DFT results

When Sc3Ge6SbTe12 in P-1 is calculated with a fit to the RPA's screening (on r2SCAN's bands), the inverse screening length is 1.19 Å⁻¹. We ran DFT (r2SCAN) on Na9Ag3BiNb3O16 in R3m and found that its crystal density is 5.18 g/cm3, its ΔE vs. competing phases is 57 meV per atom and its atomisation energy per atom is 4.57 eV atom⁻¹. When Y5Ge4Se14 in P-1 is calculated with r2SCAN+rVV10, the net spin moment is 0.00 Bohr magnetons per atom. When a (101) slab of LiZnGeO2(BO3) in Pbam is calculated with DFT (r2SCAN), the surface formation energy is 1.13 J/m2. We ran hybrid DFT (HSE06) on SrCaAgIO6 in P2_1 and found that its theoretical E_gap is 2.85 eV. When Pt3CuAu5 in P31m is calculated with DFT (r2SCAN), the bulk elastic modulus is 192 GPa. When a Cs2Lu2Ti3O10(100) slab in C2/c is calculated with r2SCAN+U+rVV10, the E_vac − E_VBM is 2.85 eV. We ran r2SCAN+U on CuMg8Ni15O24 in Cm and found that its V/N is 9.2 Å^3/atom.